## yttrium palladium silicide YPdSi$_{3}$ (space group No. 107)
DFT (r2SCAN) results
formation enthalpy: -0.61 eV atom⁻¹

## Pd-Ag-Zn compound PdAgZn$_{14}$ (space group No. 123)
DFT (r2SCAN) results
⟨q$_{Bader}$⟩(Pd): -0.62 e
⟨q$_{Bader}$⟩(Ag): -0.34 e
⟨q$_{Bader}$⟩(Zn): 0.07 e

## Ta-Au compound Ta$_{5}$Au (space group No. 65)
DFT (r2SCAN) results
remark: metallic, and in good metals electrons carry most of the heat
bulk-to-shear modulus ratio: 3.08
longitudinal sound velocity v$_{L}$: 4.16 km s⁻¹
v$_{t}$: 1.98 km s⁻¹
mean sound speed: 2.23 km s⁻¹
Debye characteristic temperature: 254 K
theoretical minimum κ$_{L}$: 0.66 W/(m·K)

## K3Li(SeO3)2 (space group P-3m1)
hybrid DFT (HSE06) results
theoretical E$_{g}$: 5.50 eV

## Nb9Mo7 (space group Pm-3m)
DFT (r2SCAN) results
⟨q$_{Bader}$⟩(Nb): 0.46 e
⟨q$_{Bader}$⟩(Mo): -0.59 e

## calcium copper tin sulfide CaCu$_{2}$SnS$_{4}$ (space group No. 121), 119Sn Mössbauer spectroscopy
DFT (r2SCAN) results
δ(Sn) relative to CaSnO$_{3}$ or SnO$_{2}$: 1.52 mm/s
quadrupolar splitting for Sn: 0.15 mm/s
electric field gradient V$_{zz}$ at Sn: -1.83 ×10²¹ V/m²
Sn quadrupolar asymmetry parameter η$_{Q}$: 0.00

## palladium tin antimonide Pd$_{2}$Sn$_{4}$Sb (space group No. 166)
DFT (r2SCAN) results
DOS at E$_{F}$: 0.48 per eV per atom

## Sr2Ga3Ge (space group Pmm2)
DFT (r2SCAN) results
interband contribution to ε$_{2}$ at 0.5 eV: 13
interband contribution to ε$_{2}$ at 0.75 eV: 11
interband contribution to ε$_{2}$ at 1 eV: 9.8
interband contribution to ε$_{2}$ at 1.25 eV: 9.3
interband contribution to ε$_{2}$ at 1.5 eV: 8.6
interband contribution to ε$_{2}$ at 2 eV: 19

## yttrium manganese indium bromide YMnInBr$_{6}$ (space group No. 163)
r²SCAN+U+rVV10 results
density of states effective mass for electrons: 5.1 m_e
effective DOS N$_{c}$ (T = 300 K): 2.9e+20 cm^-3
energy of the next same-spin conduction band above the lowest conduction band: 0.00 eV
effective hole mass: 1.0 m_e
hole density-of-states effective mass: 1.1 m_e
effective DOS N$_{v}$ (T = 300 K): 3e+19 cm^-3

## La-Rh-Ag compound La$_{2}$Rh$_{2}$Ag (space group No. 71)
DFT (r2SCAN) results
intensity reflection coefficient at 450 nm: 48 %
intensity reflection coefficient at 550 nm: 48 %
intensity reflection coefficient at 633 nm: 51 %
intensity reflection coefficient at 650 nm: 51 %

## Na7O2I2Cl (space group I4/mmm)
DFT (r2SCAN) results
V/N: 21.7 A^3/atom

## La2Ir2In (space group C2/c)
DFT (r2SCAN) results
La 5d partial density of states at the Fermi level per eV per La atom: 0.53
La 4f partial density of states at the Fermi level per eV per La atom: 0.069
Ir 5d partial density of states at the Fermi level per eV per Ir atom: 0.47
In 5s partial density of states at the Fermi level per eV per In atom: 0.042
In 5p partial density of states at the Fermi level per eV per In atom: 0.44